Formula; Symmetry; System; Functional; Remark; Result
Ba2Al; I4/mmm; Hg substituting for Al, 1 in 9; r2SCAN meta-GGA; -; N(E) within ~0.4 eV of E_F 0.837 states/eV per atom
PdSiGe₂P₂; P1; -; r2SCAN+D3(BJ)-ATM; -; N(E) within ~0.4 eV of E_F 0.101 states/eV per atom
Au-Ag-In compound Au₃Ag₂In; Pmmn; neutral In_Ag, 24-atom supercell; rMS-RPBEl; -; N(E) within ~0.4 eV of E_F 0.292 states/eV per atom
barium silver germanide Ba₄AgGe; C2/c; neutral Vac_Ba (site 1 of 2), 24-atom supercell; r2SCAN meta-GGA; -; N(E) within ~0.4 eV of E_F 0.834 states/eV per atom
Nb-Ni-Au compound Nb₆NiAu; Pm3̄; Pt_Ni, 1 of 4 replaced; AM05; -; N(E) within ~0.4 eV of E_F 1.157 states/eV per atom
fcc Ag; -; Gd_Ag, 1 of 27 replaced; r2SCAN meta-GGA; doubtful; "N(E) within ~0.4 eV of E_F 0.284 states/eV per atom; spin polarisation near the Fermi level 2.84 %"
lanthanum manganese aluminum carbide LaMn₂Al₂C; P4/mmm; -; DFT (PBEsol); -; "N(E) within ~0.4 eV of E_F 0.593 states/eV per atom; spin polarisation near the Fermi level -16.33 %; highest spin moment of any atom 0.886 μ_B"
lanthanum bismuth oxide La₃BiO; R3̄m; S_O, 1 of 9 replaced; r2SCAN meta-GGA; -; N(E) within ~0.4 eV of E_F 1.036 states/eV per atom
tantalum titanium carbide TaTi₂C₃; P3̄m1; B_C (next to 3 Ta and 3 Ti), 1 of 12 replaced; DFT (PBEsol); -; N(E) within ~0.4 eV of E_F 0.248 states/eV per atom
Ag-Au-Sn compound Ag₃Au₅Sn; Imm2; -; HSE06 hybrid DFT; -; "N(E) within ~0.4 eV of E_F 0.225 states/eV per atom; energy of mixing ΔE_mix (reference states: Ag₈Sn and Au₈Sn, both in space group I4/mmm) -46.26 meV per atom"
Hf-Ir-Cu-Al compound Hf₃Ir₂CuAl₃; P31m; In_Ir, 1 of 6 replaced; BEEF-vdW; -; N(E) within ~0.4 eV of E_F 0.417 states/eV per atom
La₄Cu₃S₄O₄; Fmm2; neutral Vac_O (site 2 of 2), 30-atom supercell; r2SCAN meta-GGA; -; N(E) within ~0.4 eV of E_F 0.005 states/eV per atom